With r2SCAN, we obtain for the bismuth titanium oxide Bi2Ti2O7 [Fd-3m] a CBM effective mass of 1.90 mₑ. Calculations on RbInI4 [R3c] with r2SCAN+rVV10 yield a CBM effective mass of 1.10 mₑ. With r2SCAN+rVV10, we obtain for Rb3CuSe2 [R-3c] a CBM effective mass of 0.38 mₑ. With r2SCAN, we obtain for ThMnPN [P4/nmm] a CBM effective mass of 2.60 mₑ. With r2SCAN+rVV10, we obtain for C12H14O4Zn [Cc] a CBM effective mass of 4.80 mₑ. Calculations on the lithium tungsten phosphide Li6WP4 [P63mc] with r2SCAN yield a CBM effective mass of 1.40 mₑ. Calculations on the lithium lanthanum technetium nitride Li2LaTcN4 [Pmn21] with r2SCAN yield a CBM effective mass of 2.70 mₑ. With r2SCAN+rVV10, we obtain for CH3NdO7S [P41] a CBM effective mass of 6.70 mₑ. With r2SCAN+rVV10, we obtain for the tin sulfide SnS [P4/nmm] a CBM effective mass of 0.59 mₑ. Measurements on SnS (orthorhombic, Pnma) find an electron mass of 0.45 m_e (density-of-states). With r2SCAN, we obtain for Dy3GaO6 [Cmc21] a CBM effective mass of 0.46 mₑ. Calculations on C9H17B10NO [P-1] with r2SCAN+rVV10 yield a CBM effective mass of 8.80 mₑ. Calculations on Rb2CmTe3O12 [C2/m] with r2SCAN yield a CBM effective mass of 12.00 mₑ. Calculations on the lithium rhodium iridium oxide Li3Rh2IrO6 [C2/m] with r2SCAN yield a CBM effective mass of 1.80 mₑ. Calculations on Nd2ONCl [P3m1] with r2SCAN yield a CBM effective mass of 0.50 mₑ. Calculations on K3YPu2O9 [P-3m1] with r2SCAN yield a CBM effective mass of 18.00 mₑ. Calculations on Rb2LiGaAs2 [Ibam] with r2SCAN+rVV10 yield a CBM effective mass of 0.66 mₑ. Calculations on the thallium nickel fluoride TlNiF6 [P-1] with r2SCAN+U yield a CBM effective mass of 5.70 mₑ. Calculations on the actinium gallium rhodium oxide Ac3Ga2RhO9 [P-3m1] with r2SCAN yield a CBM effective mass of 0.67 mₑ. Calculations on Rb(NH3)2Cl [Ibam] with r2SCAN+rVV10 yield a CBM effective mass of 0.43 mₑ. With r2SCAN+rVV10, we obtain for Zn4MnTe5 [P3m1] a CBM effective mass of 4.50 mₑ. Calculations on TlFe(PO4)2 [C2/m] with r2SCAN+U yield a CBM effective mass of 1.80 mₑ. Calculations on the barium copper oxide BaCuO2 [Cmcm] with r2SCAN yield a CBM effective mass of 5.80 mₑ. With r2SCAN+rVV10, we obtain for La2BrCl5 [Pm] a CBM effective mass of 39.00 mₑ. Calculations on Ca3PbBr6Cl2 [C2/m] with r2SCAN+rVV10 yield a CBM effective mass of 0.89 mₑ. Calculations on the gold tantalum telluride Au3TaTe4 [P-43m] with r2SCAN+rVV10 yield a CBM effective mass of 1.40 mₑ. Calculations on Tl2(SeH)Cl [P21/m] with r2SCAN+rVV10 yield a CBM effective mass of 0.31 mₑ. Calculations on the cesium potassium iodide Cs2KI3 [P-3m1] with r2SCAN+rVV10 yield a CBM effective mass of 0.36 mₑ. With r2SCAN+rVV10, we obtain for C6H21Cl3N2 [P21] a CBM effective mass of 0.92 mₑ. Calculations on the promethium chromium tungsten oxide PmCrWO6 [P-31c] with r2SCAN+U yield a CBM effective mass of 3.40 mₑ. Calculations on C14H32I4P2Se2 [P-1] with r2SCAN+rVV10 yield a CBM effective mass of 10.00 mₑ. Calculations on C14H12FNO2 [Pc] with r2SCAN+rVV10 yield a CBM effective mass of 40.00 mₑ. Calculations on the rubidium calcium tantalum sulfide RbCaTaS4 [P21/m] with r2SCAN+rVV10 yield a CBM effective mass of 1.40 mₑ.